At the PW6B95-D3(BJ)//ωB97X-D3(BJ) level, the vapor-phase exchange reaction of VCl4 with SiH3N(CH3)2 yielding V(N(CH3)2)Cl3 and SiH3Cl (remark: not checked against measurements) shows an activation enthalpy at 298 K relative to the separated reactants on the doublet surface of 15.7 kJ/mol.
According to ωB97M-V//ωB97X-D3(BJ), the gas-phase formation of SnH2(CH3)2 and AlH2(CH3) from SnH(CH3)3 and AlH3 via ligand exchange (remark: not checked against measurements) has an activation enthalpy ΔH‡ at 298 K for the singlet pathway from isolated reactants of 25.6 kJ/mol.
According to ωB97M-V//ωB97X-D3(BJ), the gas-phase protolysis BClI2 + HI → BI3 + HCl (remark: this method missed its lab check on activation energies) has an activation enthalpy ΔH‡ at 298 K for the singlet pathway from isolated reactants of 104.2 kJ/mol.
According to PW6B95-D3(BJ)//ωB97X-D3(BJ), the gas-phase protolysis SiH2Cl2 + CH3C(O)OH → SiH2ClOC(CH3)(O) + HCl (remark: the same calculation in ωB97M-V missed its lab check on activation energies) has an activation enthalpy ΔH‡ at 298 K for the singlet pathway from isolated reactants of 46.6 kJ/mol.
At the PW6B95-D3(BJ)//ωB97X-D3(BJ) level, the protolytic ligand substitution of In(CH3)3(g) with (CH3)2NNH2(g) that produces In(CH3N(CH3)NH)(CH3)2(g) and releases CH4(g) (remark: the same calculation in ωB97M-V missed its lab check on activation energies) shows an activation enthalpy ΔH‡ at 298 K for the singlet pathway from isolated reactants of 62.9 kJ/mol.
According to PW6B95-D3(BJ)//ωB97X-D3(BJ), the gas-phase reaction of Ru(CH2CHCH2)2(COD) and SiH2Cl2 yielding Ru(CH2CHCH2)(COD)Cl and SiH2ClCH2CHCH2 (cod: 1,5-cyclooctadiene) (remark: not checked against measurements; part of the path wasn't followed, so the barrier may be higher) has an activation enthalpy ΔH‡ at 298 K for the singlet pathway from isolated reactants of 126.9 kJ/mol.
At the PBE0-D3(BJ)//ωB97X-D3(BJ) level, the gas-phase ligand exchange Cu(acac)2 + Al(CH3)3 → Cu(acac)(CH3) + Al(acac)(CH3)2 (acac: acetylacetonate) (remark: not checked against measurements) shows an activation enthalpy at 298 K relative to the separated reactants on the doublet surface of -1.5 kJ/mol.
According to ωB97M-V//ωB97X-D3(BJ), the gas-phase reaction Ru(acac)2(CO) + SiH3OH → RuH(OSiH3)(acac)2(CO) (second reactant: a molecular model of a lone silanol, in its smallest model; surface modeled: silica; acac: acetylacetonate) (remark: not checked against measurements) has an activation enthalpy ΔH‡ at 298 K for the singlet pathway from isolated reactants of 118.6 kJ/mol.
According to CCSD(T)//ωB97X-D3(BJ), the gas-phase protolysis SiH3N(CH3)2 + (CH3)2NNH2 → SiH2(N(CH3)2)(NHN(CH3)2) + H2 (remark: the same calculation in ωB97M-V missed its lab check on activation energies) has an activation enthalpy ΔH‡ at 298 K for the singlet pathway from isolated reactants of 145.6 kJ/mol.
According to PBE0-D3(BJ)//ωB97X-D3(BJ), the gas-phase formation of HfH2(CH3O)2 and AlH2(CH3O) from HfH(CH3O)3 and AlH3 via ligand exchange (remark: not checked against measurements; the saddle lies below the separated products) has an activation enthalpy ΔH‡ at 298 K for the singlet pathway from isolated reactants of -58.1 kJ/mol.
According to PBE0-D3(BJ)//ωB97X-D3(BJ), the gas-phase reaction Ru(acac)2(CO) + cyclo[NHSiH2NHSiH2] → RuH(cyclo[NSiH2NHSiH2])(acac)2(CO) (second reactant: a molecular model of a silazane ring of two Si; surface modeled: silicon nitride; acac: acetylacetonate) (remark: not checked against measurements; a structure keeps a stray imaginary mode) has an activation enthalpy ΔH‡ at 298 K for the singlet pathway from isolated reactants of 186.8 kJ/mol.
At the PW6B95-D3(BJ)//ωB97X-D3(BJ) level, the gas-phase formation of BBr2PH2 and HBr from BBr3 and PH3 by protonolysis (remark: the same calculation in ωB97M-V missed its lab check on activation energies) shows an activation enthalpy ΔH‡ at 298 K for the singlet pathway from isolated reactants of 101.2 kJ/mol.
At the PW6B95-D3(BJ)//ωB97X-D3(BJ) (ωB97X-V for some structures) level, the gas-phase formation of W(CH3CH2O)Cl5 and HCl from WCl6 and CH3CH2OH by protonolysis (remark: the same calculation in ωB97M-V missed its lab check on activation energies; part of the path wasn't followed, so the barrier may be higher) shows an activation enthalpy ΔH‡ at 298 K for the singlet pathway from isolated reactants of 65.9 kJ/mol.
According to PW6B95-D3(BJ)//ωB97X-D3(BJ), the gas-phase formation of Co(OOH)(CO)3 and CH3CHCH2 from Co(CH2CHCH2)(CO)3 and H2O2 by protonolysis (remark: the same calculation in ωB97M-V missed its lab check on activation energies) has an activation enthalpy ΔH‡ at 298 K for the singlet pathway from isolated reactants of 86.4 kJ/mol.
At the PBE0-D3(BJ)//ωB97X-D3(BJ) level, the gas-phase formation of WO(NH2)4 and HCl from WO(NH2)3Cl and NH3 by protonolysis (remark: the same calculation in ωB97M-V missed its lab check on activation energies; the saddle lies below the separated products) shows an activation enthalpy ΔH‡ at 298 K for the singlet pathway from isolated reactants of 52.1 kJ/mol.
According to PW6B95-D3(BJ)//ωB97X-D3(BJ), the gas-phase formation of SiF3CH3 and CH4 from SiF2(CH3)2 and HF by protonolysis (remark: the same calculation in ωB97M-V missed its lab check on activation energies) has an activation enthalpy ΔH‡ at 298 K for the singlet pathway from isolated reactants of 129.6 kJ/mol.